Calculated properties

According to PBEsol on r2SCAN+rVV10 geometries, a T-phase (P42/nmc) HfO2 (001) film with 6 layers of metal ions and vacuum on both sides (indexed with a = 3.6 Å, b = 3.6 Å, c = 5.2 Å, coverage of 1 H2O per 25 Å² on each surface) (remark: not checked against measurements; the film left that phase as it relaxed, and what it became depends on the search; sensitive to the arrangement of H) has an absolute value of the vacuum-level discontinuity across the film of 0.00 eV.
According to r2SCAN on r2SCAN+rVV10 geometries, a freestanding (110)-oriented monoclinic ZrO2 (P21/c) thin film with a thickness of 8 cation layers (H2O adsorbed on both faces, 1 per 39 Å² on each) (remark: not checked against measurements; sensitive to the arrangement of H) has an absolute value of the vacuum-level discontinuity across the film of 0.00 eV.
At the PBEsol on r2SCAN+rVV10 geometries level, a freestanding (100)-oriented monoclinic Hf0.5Zr0.5O2 (P21/c) thin film with a thickness of 6 cation layers (Hf and Zr on alternating planes, each surface covered with 2 HF per 27 Å² cell) (remark: not checked against measurements; sensitive to the arrangement of H) shows an absolute value of the vacuum-level discontinuity across the film of 0.00 eV.